Computed values

* body-centered cubic Mo(110) slab, slab thickness = 6.6 Å: GGA-PBEsol mean density of states in a window of roughly ±0.2 eV centred on EF 0.980 states/eV per atom
* Al (Fm-3m), (110) surface, 5.7 Å film: r²SCAN (remark: doubtful) mean density of states in a window of roughly ±0.2 eV centred on EF 0.421 states/eV per atom
* Nb2SnS (niobium tin sulfide) (Imm2, #44), (010)-oriented surface, slab thickness = 7.1 Å: GGA-PBEsol mean density of states in a window of roughly ±0.2 eV centred on EF 0.986 states/eV per atom
* MoReSe4 (C2/m), sheet, 2 layers: PBE+D3(BJ) mean density of states in a window of roughly ±0.2 eV centred on EF 0.445 states/eV per atom
* Sc2Nb2AuAg (Cm), (010) surface, 6.1 Å film: GGA-PBE mean density of states in a window of roughly ±0.2 eV centred on EF 0.895 states/eV per atom
* MoRu intermetallic (P-6m2, #187), (11-20)-oriented surface, slab thickness = 4.2 Å: GGA-PBE mean density of states in a window of roughly ±0.2 eV centred on EF 1.356 states/eV per atom
* IrS2 (Pa-3), (001) surface, 11.3 Å film: GGA-PBE mean density of states in a window of roughly ±0.2 eV centred on EF 0.362 states/eV per atom
* CoPdGe (cobalt palladium germanide) (P4/nmm, #129): optB88-vdW mean density of states in a window of roughly ±0.2 eV centred on EF 1.004 states/eV per atom, spin polarization near EF -52.20 %, largest on-site spin moment 0.434 μB
* hexagonal WN(11-20) slab (P-6m2, #187), slab thickness = 10.0 Å: GGA-PBE mean density of states in a window of roughly ±0.2 eV centred on EF 0.455 states/eV per atom
* monoclinic NaNiO2: GGA-PBEsol (remark: doubtful) mean density of states in a window of roughly ±0.2 eV centred on EF 0.204 states/eV per atom, spin polarization near EF 91.52 %
* TiWSi4 (titanium tungsten silicide) (Amm2, #38), (010)-oriented surface, slab thickness = 5.0 Å: r²SCAN mean density of states in a window of roughly ±0.2 eV centred on EF 0.489 states/eV per atom
* KFe2As2 (I4/mmm), (101) surface, 7.1 Å film: r²SCAN mean density of states in a window of roughly ±0.2 eV centred on EF 0.607 states/eV per atom, spin polarization near EF -39.58 %, largest on-site spin moment 2.409 μB